{"compound": "orthorhombic SrSn₂O₃ (001)", "space_group": "Ibca", "method": "DFT-r2SCAN", "ionization energy [eV]": 5.30}
{"compound": "tetragonal CePt₈", "space_group": "I4/mmm", "method": "DFT-r2SCAN", "bulk modulus [GPa]": 227}
{"compound": "rhombohedral Ti₂GeF₁₂", "space_group": "R3̄", "system": "nonmagnetic calculation", "method": "r2SCAN+U+rVV10", "volume [Å³ per atom]": 12.1}
{"compound": "triclinic Hf₆O₁₁(CO₃)", "space_group": "P1̄", "method": "DFT-r2SCAN", "formation energy [eV per atom]": -3.41}
{"compound": "orthorhombic Mo₃NiPt₂", "space_group": "Pmmn", "method": "DFT-r2SCAN", "volume [Å³ per atom]": 14.4}
{"compound": "orthorhombic Ag₁₂Cu₄SbBr₁₅ (100)", "space_group": "Fmm2", "method": "DFT-r2SCAN", "ionization energy [eV]": 6.01}
{"compound": "Sr2HfSi8O20", "space_group": "I422", "method": "PBE0", "magnetic moment [μB per atom]": 0.00}
{"compound": "monoclinic NbSiP", "space_group": "C2/m", "method": "DFT-r2SCAN", "magnetic moment [μB per atom]": 0.00}
{"compound": "orthorhombic ZrZnAlGe (111)", "space_group": "Pmmm", "method": "DFT-r2SCAN", "surface energy [J/m²]": 0.84}
{"compound": "monoclinic CuNbO₃ (111̄)", "space_group": "C2/m", "method": "r2SCAN+U+rVV10", "surface energy [J/m²]": 0.71}
{"compound": "SrAs", "space_group": "P-62m", "method": "DFT-r2SCAN", "shear modulus [GPa]": 27, "Young's modulus [GPa]": 66}
{"compound": "Mg3Al6Si2C8", "space_group": "P21/c", "method": "DFT-r2SCAN", "theoretical band gap [eV]": 2.27}